formula, symmetry, case, theory, remark, result
HfNb2Se6, C2/m, -, HISS, -, theoretical VBM–CBM gap 0.00 eV
Y2MnAuC, P4/mmm, "N on the C site, 1 in 6", SOGGA, doubtful: it includes the strain energy of another functional's geometry, ΔE_sub -2.55 eV
La8As3PSe4, R-3m, -, BEEF-vdW, -, density of states within about 0.4 eV of the Fermi energy 0.523 states/eV per atom
In3Ga2P2As3, Imm2, -, HSE06, -, theoretical largest energy gap near the Fermi level 0.945 eV; theoretical HOMO-LUMO gap 0.945 eV